First-principles data

r²SCAN+D3(BJ) run on ordered Cs2Na0.5Li0.5GaCl6 (R3m) finished: directionally averaged hole effective mass (harmonic mean) = 1.820 m_0
PET-OMAD-S (machine-learned potential) run on ordered Sn0.2Si0.8C (Imm2) finished: V/N = 11.3 Å³ per atom
PBE+D3(BJ) run on PdBr2 (C2/c), Te substituting for Br, 4.17% Te finished: lattice constant a = 12.69 angstrom, length of lattice vector b = 3.927 angstrom, unit-cell parameter c = 6.597 angstrom, ⟨dNN⟩ (dopant site, 2-fold coordination) = 2.521 angstrom, relative variation of the volume per atom = -0.099 %
r²SCAN+SOC run on TaNbW2S8, Cl substituting for S (next to 1 Nb, 1 Ta and 1 W) in a sheet, 1 in 24 finished: N(E) within ~0.4 eV of EF = 0.340 states/eV per atom
DFT (PBE) run on BeGeAsP (Pm) finished: calculated density = 4.077 g cm⁻³, average nearest-neighbour interatomic distance = 2.265 angstrom, lattice constant a = 6.539 angstrom, length of lattice vector b = 3.782 angstrom, unit-cell parameter c = 6.557 angstrom, angle between the a and c axes of the conventional cell = 109.6 deg
DFT (PBEsol) run on W3Mn3C (Fd-3m) finished: N(E) within ~0.4 eV of EF = 0.954 states/eV per atom, spin polarization near EF = -5.05 %, largest local magnetic moment (spin contribution) = 0.413 Bohr magnetons
DFT (PBE) run on ordered Ge0.5Si0.5P, substitutional selenium impurity at the phosphorus site (site 5 of 6) in a sheet, 8.33% Se (remark: doubtful) finished: WF = 4.09 eV
DFT (PBE) run on (1 0 0) Ge5C surface (Imm2), 3.8 Å film finished: E_vac − E_CBM = 4.04 eV
DFT (PBE) run on GaAlO3 (Cm), substitutional nitrogen impurity at the oxygen site (next to 3 Ga), 8.33% N finished: lattice constant a = 12.27 angstrom, length of lattice vector b = 3.021 angstrom, unit-cell parameter c = 5.788 angstrom, ⟨dNN⟩ (dopant site, 3-fold coordination) = 1.924 angstrom, relative variation of the volume per atom = 1.226 %
HSE06@PBE run on (0 0 1) calcium iodide surface (Pnnm), 11.4 Å film finished: E_vac − E_CBM = 1.96 eV
DFT (PBEsol) run on CuAgBr2 (R3m) finished: calculated direct gap Eg,dir = 0.326 eV
PBE+D3(BJ) run on MgCd2Te2S (Imm2) (remark: doubtful: it includes the strain energy of another functional's geometry) finished: energy relative to the composition-weighted average of MgCd2S3 and MgCd2Te3 in their Imm2 forms = -0.531 meV atom⁻¹
r²SCAN+rVV10 run on GeCrTe3 (R-3), two-dimensional (2D) nanosheet, 2 layers finished: directionally averaged hole effective mass (harmonic mean) = 0.237 m_0, largest local magnetic moment (spin contribution) = 3.315 Bohr magnetons
DFT (r2SCAN) run on (11-20) ordered CdSe0.5Te0.5 surface (P3m1), 4.4 Å film finished: IP = 5.97 eV
DFT (PBE) run on TiSi2 (Immm), (010) surface, 8.5 Å film finished: surface energy γ = 1.75 J m⁻²
DFT (LDA) run on BN, Sn substituting for B in a sheet, under +1.6% of biaxial strain in its plane, 1 in 16 (remark: doubtful: it includes the strain energy of another functional's geometry) finished: substitutional energy = 5.74 eV
DFT (LDA) run on Sn2SSe (P21/m), sheet, 2 layers finished: E_vac − E_CBM = 4.00 eV
LAK run on cubic K2CrF6 (Fm-3m) (remark: doubtful) finished: N(E) within ~0.4 eV of EF = 0.420 states/eV per atom, spin polarization near EF = 100 %
DFT (PBEsol) run on Al3PAs2 (P3m1), neutral phosphorus vacancy defect, under +1.2% of biaxial strain in the (0001) plane ({111} on the underlying cubic axes), 24-atom cell finished: mean radial displacement of the defect's first coordination shell (positive outward) = -0.148 angstrom, maximum host-atom displacement = 0.527 angstrom
DFT (PBE) run on ordered Cd0.5Mg0.25Zn0.25Te (I-4), substitutional gold impurity at the cadmium site (site 2 of 2), 1 in 8 finished: lattice constant a = 6.477 angstrom, unit-cell parameter c = 12.88 angstrom, ⟨dNN⟩ (dopant site, 4-fold coordination) = 2.786 angstrom, relative variation of the volume per atom = -0.978 %
DFT (LDA) run on ordered In0.5Ga0.5S (P3m1), two-dimensional (2D) nanosheet, 1 layer finished: calculated direct gap Eg,dir = 1.936 eV
DFT (PBE) run on Heusler LiAg2In (Fm-3m) (remark: doubtful) finished: N(E) within ~0.4 eV of EF = 0.298 states/eV per atom
RPBE run on (0001) indium sulfide surface (R-3c), 8.8 Å film finished: calculated direct gap Eg,dir = 1.958 eV [experiment: bulk In2S3 (β, I41/amd): smallest direct gap = 2.03 eV (300 K, optical)]
DFT (PBEsol) run on nickel bromide, two-dimensional (2D) nanosheet finished: IP = 5.74 eV
rVV10 run on TaMoSe4 (Cm), two-dimensional (2D) nanosheet, 1 layer finished: formation energy per atom = -0.55 eV atom⁻¹
DFT (PBEsol) run on (1 1 0) ordered Sc0.5In0.5N surface (P4/mmm), 4.6 Å film (remark: doubtful: the gap is so narrow that the bands may be crossed or inverted) finished: calculated VBM–CBM gap = 0.05 eV
PET-OMAD-S (machine-learned potential) run on orthorhombic palladium monogermanide finished: formation energy per atom = -0.52 eV atom⁻¹
PBE+D3(BJ) run on SnMoS4 (P-6m2), substitutional copper impurity at the tin site, 1 in 4 finished: lattice constant a = 3.315 angstrom, unit-cell parameter c = 11.80 angstrom, ⟨dNN⟩ (dopant site, 6-fold coordination) = 2.426 angstrom, relative variation of the volume per atom = -3.573 %
DFT (r2SCAN) run on GeSb2Se4, neutral antisite selenium on the germanium sublattice in a sheet, 28-atom cell (remark: doubtful) finished: E_vac − E_CBM = 4.53 eV
DFT (PBE) run on Sn2AsBr (Pmn21), sheet, 2 layers finished: IP = 5.27 eV
HSE06@PBE run on (0 1 0) ordered Ge0.5Sn0.5O2 surface (Cmmm), 6.6 Å film finished: IP = 9.04 eV
optB88-vdW run on ordered Hg0.5Zn0.5S (R3m), neutral sulfur vacancy defect (next to 4 Zn), 32-atom cell, from the pure elements (remark: doubtful: it includes the strain energy of another functional's geometry) finished: formation energy = 3.78 eV